Simulation summary

[r2SCAN] Ta3Mo2Ir (Cmmm): unsigned quadrupole coupling constant (QCC) of Ir = 526 MHz, maximum iridium nuclear quadrupole resonance (NQR) frequency = 263 MHz